{"formula": "H3GaNF3", "sg": "C2", "xc": "DFT (r2SCAN)", "computed widest band gap in the vicinity of the Fermi level [eV]": 6.340, "computed gap between the highest occupied and lowest unoccupied levels [eV]": 6.340}
{"formula": "SnSi2Ge3", "sg": "P-4m2", "case": "C substituting for Ge (C_Ge) (site 2 of 4), sublattice concentration 1/12", "xc": "CAM-B3LYP", "computed widest band gap in the vicinity of the Fermi level [eV]": 2.705, "computed gap between the highest occupied and lowest unoccupied levels [eV]": 2.705}